Computed values

Na2AuSb (R3m) by r²SCAN+rVV10 => E<sub>form</sub> -0.5 eV atom⁻¹